Calculations on Al substituting for Sn in SnTe in Pnma (1 in 16) with rVV10 yield a substitution energy of 0.61 eV.